## tetragonal Fe2Pd9Zn (space group P4/mmm, #123)
r2SCAN results
resistivity times mean free path along worst axis: 13.9 ×10⁻¹⁶ Ω m²
spin polarisation of current: 41 %

## tetragonal La2Pt5B (space group I4mm, #107)
r2SCAN results
resistivity times mean free path along worst axis: 59.0 ×10⁻¹⁶ Ω m²

## Mg2Ag3 (space group I4/mmm)
r2SCAN results
resistivity times mean free path along worst axis: 10.8 ×10⁻¹⁶ Ω m²

## Nb2Se (space group C2/m)
r2SCAN results
resistivity times mean free path along worst axis: 31.1 ×10⁻¹⁶ Ω m²

## triclinic Ag5Al4 (space group P-1, #2)
r2SCAN results
resistivity times mean free path along worst axis: 17.0 ×10⁻¹⁶ Ω m²

## BaPt2Zn4 (space group P42/mnm)
r2SCAN results
resistivity times mean free path along worst axis: 23.0 ×10⁻¹⁶ Ω m²

## Ba2Pt4Ga3Al (space group P-4m2)
r2SCAN results
resistivity times mean free path along worst axis: 40.6 ×10⁻¹⁶ Ω m²

## tetragonal PtGaSi (space group P4/nmm, #129)
r2SCAN results
resistivity times mean free path along worst axis: 15.5 ×10⁻¹⁶ Ω m²

## tetragonal Sc2Zr2Zn (space group I4/mmm, #139)
r2SCAN results
resistivity times mean free path along worst axis: 37.5 ×10⁻¹⁶ Ω m²

## ε-Cu3Sb (space group Pmmn)
r2SCAN results
resistivity times mean free path along worst axis: 19.1 ×10⁻¹⁶ Ω m²

## orthorhombic Y2Fe3Ir2B4 (space group Fmmm, #69)
r2SCAN results
resistivity times mean free path along worst axis: 96.1 ×10⁻¹⁶ Ω m²

## Nb2CuP (space group P21/m)
r2SCAN results
resistivity times mean free path along worst axis: 36.2 ×10⁻¹⁶ Ω m²

## tetragonal ScMg5Ag4 (space group P4/mmm, #123)
r2SCAN results
resistivity times mean free path along worst axis: 12.8 ×10⁻¹⁶ Ω m²
spin polarisation of current: -7 %

## Fe3Rh4In (space group P4/mmm)
r2SCAN results
resistivity times mean free path along worst axis: 16.4 ×10⁻¹⁶ Ω m²
spin polarisation of current: 73 %

## orthorhombic Mg5PdPt6 (space group Immm, #71)
r2SCAN results
resistivity times mean free path along worst axis: 16.8 ×10⁻¹⁶ Ω m²

## monoclinic Ti4ZnSn (space group C2/m, #12)
r2SCAN results
resistivity times mean free path along worst axis: 36.8 ×10⁻¹⁶ Ω m²

## orthorhombic TiVCo (space group Cmcm, #63)
r2SCAN results
resistivity times mean free path along worst axis: 21.8 ×10⁻¹⁶ Ω m²
spin polarisation of current: -6 %

## tetragonal MnRhPtGa (space group I-4m2, #119)
r2SCAN results
resistivity times mean free path along worst axis: 35.9 ×10⁻¹⁶ Ω m²

## tetragonal VRh4Ga3 (space group P4/mmm, #123)
r2SCAN results
resistivity times mean free path along worst axis: 20.2 ×10⁻¹⁶ Ω m²

## hexagonal La10In3Sn3 (space group P-62m, #189)
r2SCAN results
resistivity times mean free path along worst axis: 84.8 ×10⁻¹⁶ Ω m²
spin polarisation of current: 1 %

## TiAuIn (space group P63/mmc)
r2SCAN results
resistivity times mean free path along worst axis: 28.2 ×10⁻¹⁶ Ω m²

## tetragonal MgWRh2 (space group P4/mmm, #123)
r2SCAN results
resistivity times mean free path along worst axis: 8.27 ×10⁻¹⁶ Ω m²

## monoclinic Sr6Au2N (space group P2_1/c, #14)
r2SCAN results
resistivity times mean free path along worst axis: 44.9 ×10⁻¹⁶ Ω m²

## tetragonal CaRuPtGe2 (space group I-4m2, #119)
r2SCAN results
resistivity times mean free path along worst axis: 21.8 ×10⁻¹⁶ Ω m²